Simulation summary

Formula & Space group & Case & Theory & Result \\
\hline
α-VIr & Cmmm & - & HSE06 & lowest ω$_{opt}$(Γ) (< 0 if imaginary) 130.4 cm⁻¹ \\
ordered Mg$_{0.75}$Zn$_{0.25}$O & Pm-3m & at p = 20 GPa & PBEsol & lowest ω$_{opt}$(Γ) (< 0 if imaginary) 196.7 cm⁻¹; direction-averaged lattice contribution to the thermal conductivity at 300 K 51.46 W/m·K; lattice thermal conductivity (κ$_{xx}$ + κ$_{yy}$ + κ$_{zz}$)/3 at 300 K with one isotope per element 55.81 W/m·K \\
Cu3VSSe3 & R3m & - & PBEsol & lowest ω$_{opt}$(Γ) (< 0 if imaginary) 76.30 cm⁻¹; ε$_∞$ (isotropic average) 8.562; orientationally averaged refractive index in the long-wavelength limit 2.926 \\
Cd$_4$SSe$_2$Te & P-4m2 & - & HSE06 & lowest ω$_{opt}$(Γ) (< 0 if imaginary) 35.26 cm⁻¹ \\